First-principles data

a-HfO2 slab with 6.7 surface OH per nm², reaction O-H* + Mo(NtBu)2(NMe2)2 → O-Mo(NtBu)2(NMe2)* + HNMe2 (Mo(NtBu)2(NMe2)2 = bis(tert-butylimido)bis(dimethylamido)molybdenum), 2.39 nm² surface unit cell, gas-phase pressure of 10 Pa | transition-state theory on rev-vdW-DF2//r2SCAN+rVV10 (remark: this method missed its lab check on sticking probabilities; one patch of a glass that a learned potential made) | log10 of the site-normalized net reaction rate in s⁻¹ at 150 °C, with competing channels neglected: 4.1 | log10 of the site-normalized net reaction rate in s⁻¹ at 250 °C, with competing channels neglected: 3.4 | log10 of the site-normalized net reaction rate in s⁻¹ at 350 °C, with competing channels neglected: 2.0 | log10 of the site-normalized net reaction rate in s⁻¹ at 450 °C, with competing channels neglected: 0.9